RPBE//r2SCAN+rVV10 predicts that the reaction HF(g) → HF(surface, split or whole) on otherwise clean, siloxane-terminated (0001) surface of α-quartz SiO<sub>2</sub> at an adsorbed HF coverage of 3.5 nm⁻² (cell area 1.44 nm²) (remark: not checked against measurements; a rebuilt layer, which a real surface needn't reach) has a coverage-averaged reaction energy, 0 → this coverage of -1.10 eV and an interval-averaged reaction energy (coverage from 2.8/nm² to the current coverage) of -1.28 eV.

(RPA+rSE)@PBEsol//r2SCAN+rVV10 gives the reaction O(surface) + 2 HF(g) → 2 F(surface) + H2O(g) on rearranged bare β-Ga<sub>2</sub>O<sub>3</sub>(010) after 2-for-1 replacement of oxygen by fluorine (10.2 O replaced per nm²) (cell area 1.37 nm²) (remark: not checked against measurements; a rebuilt layer, which a real surface needn't reach) a coverage-averaged reaction energy, 0 → this coverage of -1.63 eV.

HSE06//r2SCAN+rVV10 gives the reaction O(surface) + H2S(g) → S(surface) + H2O(g) on initially clean amorphous HfO<sub>2</sub> with 5.0 O atoms per nm² replaced by S (cell area 1.20 nm²) (remark: not checked against measurements; a rebuilt layer, which a real surface needn't reach; one patch of a glass that a learned potential made) a coverage-averaged reaction energy, 0 → this coverage of 0.09 eV and an interval-averaged reaction energy (coverage from 2.5/nm² to the current coverage) of 0.40 eV.

RPBE//r2SCAN+rVV10 predicts that the reaction OH(surface) + 1/2 Cl2(g) → Cl(surface) + 1/2 O2(g) + 1/2 H2(g) on hydroxylated monoclinic ZrO<sub>2</sub> (-111) slab, 4.5 bridging OH per nm², 4.5 OH per nm² replaced by Cl (cell area 1.33 nm²) (remark: not checked against measurements) has a coverage-averaged reaction energy, 0 → this coverage of 1.20 eV.